Simulation summary

According to r2SCAN meta-GGA, Ti2CoCu3In2 (Pn-3m) has a crystal density of 8.10 g/cm³, an energy above the lowest-energy combination of other phases of 27 meV atom⁻¹, a cohesion energy of 4.00 eV atom⁻¹ and a density of states at the Fermi level of 0.49 per eV per atom.

According to r2SCAN+rVV10, CuCrZrSe4 (Cm) has a crystal density of 6.06 g/cm³, an energy above the lowest-energy combination of other phases of 56 meV atom⁻¹ and a cohesion energy of 4.49 eV atom⁻¹.

At the r2SCAN meta-GGA level, LiTbO2 (R-3m) shows an E_f of -3.06 eV atom⁻¹.

According to r2SCAN meta-GGA, Co2RhS4 (Imma) has a V/N of 16.0 Å3/atom.

At the r2SCAN meta-GGA level, Sr2MnBi2 (P-6m2) shows a crystal density of 6.18 g/cm³, an energy above the lowest-energy combination of other phases of 162 meV atom⁻¹, a cohesion energy of 2.95 eV atom⁻¹ and a density of states at the Fermi level of 0.28 per eV per atom.

At the a study of an altermagnet's splitting in HSE06 (with r2SCAN+U's k-mesh correction) level, Cr2HF7 (I41md) shows an average altermagnetic splitting ⟨ΔE⟩ from HSE06 of 0.038 eV.

At the HSE06 hybrid DFT level, KWF7 (R3m) shows a total magnetic moment per atom of 0.00 Bohr magnetons per atom.

At the r2SCAN meta-GGA level, Na3LuSnO5 (C2/m) shows a V/N of 12.5 Å3/atom.

According to r2SCAN meta-GGA, RbMgSeBr (Pca21) has an E_f of -1.67 eV atom⁻¹.

According to r2SCAN+U, RbTiF4 (P4/mmm) has a maximum local magnetic moment of 0.70 μ_B, a μ0M of 0.00 T and an energy of the lowest non-ferromagnetic order relative to the ferromagnetic state of -24 meV per magnetic atom.

According to GGA-PBE, ZrAu (Pm-3m) has a total magnetic moment per atom of 0.00 Bohr magnetons per atom.

According to r2SCAN+rVV10, GaSeBr (P3m1) has a total magnetic moment per atom of 0.00 Bohr magnetons per atom.